Calculated properties

Ca2TiPbO6 (P4/mmm) by PBEsol (remark: doubtful) -> m_h* (harmonic average over directions) 0.519 m_e
WSnO5 (Pm, monoclinic) by r2SCAN (remark: doubtful) -> m_h* (harmonic average over directions) 2.100 m_e
Sr2Na5As3 (I4/mmm, tetragonal) by PBEsol (remark: doubtful: the gap is so narrow that the bands may be inverted) -> m_h* (harmonic average over directions) 0.725 m_e
In5P4As (R3m), +4.5% shear strain between [0001] and [1-100] by r2SCAN -> m_h* (harmonic average over directions) 0.146 m_e, energy relative to the unstrained structure 4.568 meV per atom, shear stress σ_s 1.242 GPa
SnTiPb2O6 (I4mm, tetragonal), +1.5% biaxial strain parallel to (001) by r2SCAN -> m_h* (harmonic average over directions) 0.750 m_e
Be2KBO3F2 (R32, rhombohedral), pressure: 15 GPa by PBEsol -> m_h* (harmonic average over directions) 2.494 m_e
NbTaAg2O6 (R3, rhombohedral), +1.2% biaxial strain parallel to (0001) by TPSS -> m_h* (harmonic average over directions) 2.014 m_e
AlGaN2 (P3m1, trigonal) by GLLB-SC -> m_h* (harmonic average over directions) 0.761 m_e
SnSiO4 (F-43m, cubic) by LDA (remark: doubtful) -> m_h* (harmonic average over directions) 1.963 m_e
InGaN2 (R-3m) by r2SCAN+rVV10 -> m_h* (harmonic average over directions) 0.602 m_e, Voigt–Reuss–Hill shear modulus 112.2 GPa, E_Hill 286.1 GPa, elastic constant C11 375.2 GPa, elastic constant C12 159.4 GPa
LaScHf2O7 (C2), -0.8% uniaxial strain along [010] by PBEsol -> m_h* (harmonic average over directions) 1.652 m_e, energy relative to the unstrained structure 0.143 meV per atom, stress along the uniaxial loading direction (positive for tension) -0.139 GPa
In2Sc2YN5 (Cm, monoclinic), -2% biaxial strain parallel to (001) by PBE (remark: doubtful) -> m_h* (harmonic average over directions) 0.479 m_e, energy relative to the unstrained structure 11.66 meV per atom
GeTeO4 (Cmmm, orthorhombic) by PBE+SOC -> m_h* (harmonic average over directions) 0.563 m_e
Li2TaNbO6 (R-3) by PBE -> m_h* (harmonic average over directions) 1.852 m_e
Cd5S2Se2Te (Imm2, orthorhombic) by PBEsol (remark: doubtful: the gap is so narrow that the bands may be inverted) -> m_h* (harmonic average over directions) 0.139 m_e
Sc3InO6 (Cm, monoclinic) by LDA -> m_h* (harmonic average over directions) 2.671 m_e